First-principles data

Task: estimate the DFT (LDA) result for perovskite-phase NaTaO$_3$ ((001) film at +2% biaxial strain, space group Amm2, pseudocubic axes a ≤ b) (remark: not checked against measurements; its symmetry isn't settled).
Answer: average polar displacement of Ta along a 0.049 angstrom, mean polar displacement Δ_Ta along b 0.000 angstrom and mean polar off-centring of tantalum along the c axis 0.000 angstrom